The (001) face of K₂O₈S₂ (P1̄, no. 2) (top layer O, then O and K) was studied in r2SCAN meta-GGA, where its direction-averaged surface stress (tensile positive) equals 0.3 N/m.
The (100) face of ε-Bi₂O₃ (Pccn, no. 56) (top layer Bi, then O) was studied in r2SCAN meta-GGA, where its direction-averaged surface stress (tensile positive) equals 0.1 N/m.
The (0001) surface of hexagonal WC (P-6m2) (ending in half a plane of C over W) was studied in r2SCAN meta-GGA, where its direction-averaged surface stress (tensile positive) equals 1.3 N/m.
Within r2SCAN meta-GGA, the (001) face of Ni₆Si₆Y (P4̄b2, no. 117) (top layer a half-occupied layer of Y, then 2 Si) is found to have a direction-averaged surface stress (tensile positive) of 2.8 N/m.
Within r2SCAN+rVV10, the (010) face of Ba₂Bi₂O₂Se₃ (C2/m, no. 12) (top layer Se (out of Ba₂Bi₂O₂Se₃), then Ba₂Bi₂O₂Se₂ (out of Ba₂Bi₂O₂Se₃) and Ba₂Bi₂O₂Se₃) is found to have a direction-averaged surface stress (tensile positive) of -0.3 N/m.
The (101) surface of C9H7NaO7 (P-1) (ending in O over H) was studied in r2SCAN+rVV10, where its direction-averaged surface stress (tensile positive) equals 0.1 N/m.
Within r2SCAN meta-GGA, the (112) face of eta-Mn₃N₂ (top layer MnN, then Mn) is found to have a direction-averaged surface stress (tensile positive) of 2.5 N/m.
The (101̄4) face of trigonal CTi₂ (R3̄m, no. 166) (top layer CTi2, then CTi2) was studied in r2SCAN meta-GGA, where its direction-averaged surface stress (tensile positive) equals 1.7 N/m.
The (100) face of In₅IrY (P4/mmm, no. 123) (top layer a half-occupied layer of In, then YIrIn₂) was studied in r2SCAN meta-GGA, where its direction-averaged surface stress (tensile positive) equals 2.0 N/m.
Within r2SCAN meta-GGA, the (010) surface of MgBe2S3 (Cc) (ending in MgBeS over S) is found to have a direction-averaged surface stress (tensile positive) of 0.2 N/m.
The (100) face of Ni₅Pt₂ (C2/m, no. 12) (top layer a half-occupied layer of Ni, then Ni and Ni) was studied in r2SCAN meta-GGA, where its direction-averaged surface stress (tensile positive) equals 1.4 N/m.
The (112) face of Ca₂Ge₄PdPt₃ (P4̄m2, no. 115) (top layer PtGe, then Ca₂PdPtGe₂) was studied in r2SCAN meta-GGA, where its direction-averaged surface stress (tensile positive) equals 1.2 N/m.
The (100) face of ErPtZn (Pnma, no. 62) (top layer Er, then Zn) was studied in r2SCAN meta-GGA, where its direction-averaged surface stress (tensile positive) equals 1.3 N/m.
The (112) face of AlLa₂Pd₃Si₄ (P4̄m2, no. 115) (top layer Pd, then Si) was studied in r2SCAN meta-GGA, where its direction-averaged surface stress (tensile positive) equals 1.2 N/m.
Within r2SCAN meta-GGA, the (101) face of stannite CoCu₂S₄Si (top layer a half-occupied layer of Co, then S) is found to have a direction-averaged surface stress (tensile positive) of -0.7 N/m.
Within r2SCAN+rVV10, the (001) face of chalcopyrite In₀.₅Ga₀.₅As (top layer a half-occupied layer of As, then InGa) is found to have a direction-averaged surface stress (tensile positive) of 1.1 N/m.
The (010) surface of Bi3AlO6 (Cmc21) (ending in 2 O over O) was studied in r2SCAN meta-GGA, where its direction-averaged surface stress (tensile positive) equals -0.1 N/m.
Within r2SCAN meta-GGA, the (111) face of CoCr₃ (Pm3̄n, no. 223) (top layer a half-occupied layer of Cr, then Co) is found to have a direction-averaged surface stress (tensile positive) of -0.4 N/m.
Within r2SCAN meta-GGA, the (001) face of Mn₃RuSc₂ (C2/m, no. 12) (top layer a half-occupied layer of Ru, then Sc) is found to have a direction-averaged surface stress (tensile positive) of 0.2 N/m.
The (111) face of AlCo₂Ta (Fm3̄m, no. 225) (top layer a half-occupied layer of Al, then Co) was studied in r2SCAN meta-GGA, where its direction-averaged surface stress (tensile positive) equals 1.8 N/m.
Within r2SCAN meta-GGA, the (101) surface of Y5Ga3 (P4/ncc) (ending in Y over half a plane of Ga, Y and 2 Ga) is found to have a direction-averaged surface stress (tensile positive) of 0.5 N/m.
The (103) surface of DyCu2Ge2 (I4/mmm) (ending in Cu over Ge) was studied in r2SCAN meta-GGA, where its direction-averaged surface stress (tensile positive) equals 0.4 N/m.
The (001) surface of rutile TaO2 (P42/mnm) (ending in half a plane of TaO2 over TaO2) was studied in r2SCAN meta-GGA, where its direction-averaged surface stress (tensile positive) equals 2.2 N/m.
The (010) face of CdNa₂Sb₂Yb (Pmc2₁, no. 26) (top layer Na, then Sb) was studied in r2SCAN+rVV10, where its direction-averaged surface stress (tensile positive) equals -0.2 N/m.
Within r2SCAN meta-GGA, the (0001) face of ε-NNi₃ (top layer a half-occupied layer of N, then 3 Ni) is found to have a direction-averaged surface stress (tensile positive) of 2.6 N/m.
Within r2SCAN meta-GGA, the (110) face of Fe₃S₄Tl₂ (Ibam, no. 72) (top layer Tl, then 2 S) is found to have a direction-averaged surface stress (tensile positive) of -0.1 N/m.
The (001) face of DyGa₂Pd (Cmcm, no. 63) (top layer Ga, then DyPd) was studied in r2SCAN meta-GGA, where its direction-averaged surface stress (tensile positive) equals 1.1 N/m.
The (101̄1) face of Ag₂Al₇Sr₃ (R3̄m, no. 166) (top layer a half-occupied layer of Sr, then Al, Sr and Ag) was studied in r2SCAN meta-GGA, where its direction-averaged surface stress (tensile positive) equals 1.0 N/m.
The (010) face of CoInMn₂ (Imm2, no. 44) (top layer CoInMn2, then CoInMn2) was studied in r2SCAN meta-GGA, where its direction-averaged surface stress (tensile positive) equals 1.9 N/m.
The (01-12) surface of Ba4Mn3ScO12 (R-3m) (ending in BaO over Ba) was studied in r2SCAN meta-GGA, where its direction-averaged surface stress (tensile positive) equals 0.6 N/m.
Within r2SCAN+rVV10, the (010) surface of beta-SeO2 (Pmc21) (ending in O over SeO) is found to have a direction-averaged surface stress (tensile positive) of -0.2 N/m.
Within r2SCAN meta-GGA, the (010) face of wolframite-type MgO₄W (top layer 2 O, then Mg) is found to have a direction-averaged surface stress (tensile positive) of 0.8 N/m.